[r²SCAN and r²SCAN+rVV10] WSe2 (P-6m2): maximum polar-mode LO frequency ω_LO = 310 cm-1
[r2SCAN] Li2SiF6 (P321): maximum polar-mode LO frequency ω_LO = 847 cm-1
[r²SCAN and r²SCAN+rVV10] BiCdO2Cl (P21/m): maximum polar-mode LO frequency ω_LO = 580 cm-1
[r2SCAN] LaZn3As3 (Pnma, no. 62): maximum polar-mode LO frequency ω_LO = 242 cm-1
[r²SCAN and r²SCAN+rVV10] Tl2HgSiSe4 (I-42m): maximum polar-mode LO frequency ω_LO = 415 cm-1
[r2SCAN] TmBi2O4Cl (P4/mmm): maximum polar-mode LO frequency ω_LO = 562 cm-1
[r2SCAN] MgBeS2 (Cm, no. 8): maximum polar-mode LO frequency ω_LO = 601 cm-1
[PBEsol+U] Ca2CuO2F2 (I4/mmm, no. 139): maximum polar-mode LO frequency ω_LO = 659 cm-1